{"formula": "decomposition of adsorbed Si(CH₃)₂ to adsorbed SiCH₃ and adsorbed CH₃ on the Mo(110) surface", "xc": "harmonic transition-state theory on r2SCAN+rVV10//rev-vdW-DF2", "remark": "the same calculation in rev-vdW-DF2 missed its lab check on barriers", "log10 of the forward rate constant in s⁻¹ (200 °C)": 10.5, "log10 of the forward rate constant in s⁻¹ (300 °C)": 10.9, "log10 of the forward rate constant in s⁻¹ (400 °C)": 11.2, "log10 of the backward rate constant in s⁻¹ (300 °C, per site at unit coverages)": 1.9}
{"formula": "decomposition of adsorbed CH₂NH₂ to adsorbed CH₂ and adsorbed NH₂ on the Ru(101̄1) surface", "xc": "harmonic transition-state theory on rev-vdW-DF2", "remark": "this method missed its lab check on barriers", "log10 of the forward rate constant in s⁻¹ (200 °C)": 3.1, "log10 of the forward rate constant in s⁻¹ (300 °C)": 5.0, "log10 of the forward rate constant in s⁻¹ (400 °C)": 6.3, "log10 of the backward rate constant in s⁻¹ (300 °C, per site at unit coverages)": -2.4}
{"formula": "the reaction CH2OH* → CHOH* + H* on Si-terminated NiSi2(111)", "xc": "harmonic transition-state theory on RPBE//rev-vdW-DF2", "log10 of the forward rate constant in s⁻¹ (200 °C)": -1.9, "log10 of the forward rate constant in s⁻¹ (300 °C)": 0.6, "log10 of the forward rate constant in s⁻¹ (400 °C)": 2.4, "log10 of the backward rate constant in s⁻¹ (300 °C, per site at unit coverages)": 8.2}
{"formula": "reaction of adsorbed cyclo[C(CHCH)CHCHCHCH] with adsorbed O to adsorbed cyclo[C(CHC)CHCHCHCH] and OH on Ir(111)", "xc": "harmonic transition-state theory on optB88-vdW//rev-vdW-DF2", "remark": "the same calculation in rev-vdW-DF2 missed its lab check on barriers", "log10 of the forward rate constant in s⁻¹ (200 °C, per site at unit coverages)": -0.5, "log10 of the forward rate constant in s⁻¹ (300 °C, per site at unit coverages)": 1.9, "log10 of the forward rate constant in s⁻¹ (400 °C, per site at unit coverages)": 3.6, "log10 of the backward rate constant in s⁻¹ (300 °C, per site at unit coverages)": 4.7}
{"formula": "the reaction CH2N* → HCN* + H* on Rh(111)", "xc": "harmonic transition-state theory on rev-vdW-DF2", "remark": "this method missed its lab check on barriers", "log10 of the forward rate constant in s⁻¹ (200 °C)": 5.4, "log10 of the forward rate constant in s⁻¹ (300 °C)": 6.8, "log10 of the forward rate constant in s⁻¹ (400 °C)": 7.8, "log10 of the backward rate constant in s⁻¹ (300 °C, per site at unit coverages)": 6.5}
{"formula": "*TiCl₄ + *AlCl₂ → *AlCl₃ + *TiCl₃ on Al-terminated Al₃Ti(110)", "xc": "harmonic transition-state theory on rev-vdW-DF2", "remark": "this method missed its lab check on barriers", "log10 of the forward rate constant in s⁻¹ (200 °C, per site at unit coverages)": 8.5, "log10 of the forward rate constant in s⁻¹ (300 °C, per site at unit coverages)": 9.2, "log10 of the forward rate constant in s⁻¹ (400 °C, per site at unit coverages)": 9.7, "log10 of the backward rate constant in s⁻¹ (300 °C, per site at unit coverages)": 10.6}
{"formula": "reaction Al(iPr-amd)(CH3)* → Al(CH3)* + iPr-amd* on Cu(111)", "case": "iPr-amd: N,N'-diisopropylacetamidinate", "xc": "harmonic transition-state theory on rev-vdW-DF2", "remark": "this method missed its lab check on barriers; the saddle has no imaginary mode on a rigid slab", "log10 of the forward rate constant in s⁻¹ (200 °C)": -1.4, "log10 of the forward rate constant in s⁻¹ (300 °C)": 1.0, "log10 of the forward rate constant in s⁻¹ (400 °C)": 2.6, "log10 of the backward rate constant in s⁻¹ (300 °C, per site at unit coverages)": 9.7}
{"formula": "the reaction SiH3N(CH3)2* → N(CH3)2* + SiH3* on Si-terminated C54-TiSi2(111)", "xc": "harmonic transition-state theory on optB88-vdW//rev-vdW-DF2", "remark": "the same calculation in rev-vdW-DF2 missed its lab check on barriers; only an estimate, as no saddle converged", "log10 of the forward rate constant in s⁻¹ (200 °C)": 9.1, "log10 of the forward rate constant in s⁻¹ (300 °C)": 9.7, "log10 of the forward rate constant in s⁻¹ (400 °C)": 10.1, "log10 of the backward rate constant in s⁻¹ (300 °C, per site at unit coverages)": 9.2, "log10 of the reaction probability per collision from the gas (300 °C)": -0.5}